Simulation summary

| crystal | symmetry | theory | remark | result |
|---|---|---|---|---|
| Ba<sub>2</sub>TiSnO<sub>6</sub> | Fm-3m | DFT-r2SCAN | - | incompressibility 169 GPa |
| Ni(001) in contact with SnO2-terminated BaSnO<sub>3</sub>(001) | - | r2SCAN+rVV10 | - | interfacial spacing d 1.72 Å |
| BaZrO<sub>3</sub>(110) on tetragonal HfO<sub>2</sub>(100) | - | r2SCAN+rVV10 with HSE06 band edges | - | ΔE<sub>v</sub> (BaZrO<sub>3</sub> relative to HfO<sub>2</sub>) 0.140 eV; ΔE<sub>c</sub> (BaZrO<sub>3</sub> relative to HfO<sub>2</sub>) -1.49 eV |
| amorphous HfO<sub>2</sub> with an AgRu overlayer | - | DFT-r2SCAN | a learned potential made the glass; this method failed a lab check: effective work function on HfO₂ | Φ<sub>m</sub>,eff 4.05 eV |